rev-vdW-DF2 predicts that CH2C(O)CC(CH)O(ads) on Mo(110) has a minimum adsorbate–surface C–Mo distance of 2.21 Å, a minimum adsorbate–surface O–Mo distance of 2.15 Å, a longest C-C bond length in the adsorbate of 1.47 Å and a maximum C–O bond distance in the adsorbate of 1.41 Å.